optB86b-vdW run on cubic CoRuHfSc(110) surface [F4̄3m], slab thickness = 8.9 Å finished: work function = 4.35 eV
HSEsol+SOC run on orthorhombic WZrGe(100) surface [Pnma], slab thickness = 14.0 Å finished: work function = 3.09 eV
r²SCAN run on BaPtGa3, (100) film, about 11 Å thick, with Ge for the outermost Ga finished: work function = 3.65 eV
r²SCAN run on cubic GaRh₃(111) surface [Pm3̄m], slab thickness = 10.9 Å finished: work function = 4.90 eV
optPBE-vdW run on Hf2NbVN4 [Cm], (010) surface, 6.2 Å film finished: work function = 3.75 eV
HSE06 run on orthorhombic Al₂MoTi(010) surface [Imm2], slab thickness = 6.3 Å finished: work function = 4.31 eV
r2SCAN+SOC run on orthorhombic In₄AuPdSr₂(010) surface [Amm2], slab thickness = 11.4 Å finished: work function = 3.58 eV
r²SCAN run on hexagonal FeTaB₄(112̄0) surface [P6/mmm], slab thickness = 7.7 Å (remark: doubtful: the cells may be in different spin or electronic states, so their differences needn't come from the stated change) finished: work function = 4.63 eV
rMS-RPBEl run on trigonal V₂CS₂ [P3̄m1], sheet, 1-layer-thick film finished: work function = 5.32 eV
HSE06 run on tetragonal CoMnTe₂ [P4̄m2], sheet, 1-layer-thick film (remark: doubtful) finished: work function = 4.95 eV
PBEsol run on tetragonal AlZn₄Sc₅(101) surface [P4/mmm], slab thickness = 13.0 Å finished: work function = 3.65 eV
HSE06 run on Hf₃Se₂, neutral Vac_Se in a sheet, 20-atom supercell (remark: doubtful) finished: work function = 3.82 eV
r²SCAN run on tetragonal AlAgLa₄(110) surface [P4/mmm], slab thickness = 10.9 Å finished: work function = 3.05 eV
LDA run on tetragonal In₂ScY₂(101) surface [P4/mbm], slab thickness = 7.6 Å finished: work function = 3.60 eV
PBEsol run on BaSr2Pd [Cmcm], (001) surface, 10.4 Å film finished: work function = 2.50 eV
HSE06 run on W4Mo4Cr [Fmmm], (010) surface, 18.7 Å film finished: work function = 4.32 eV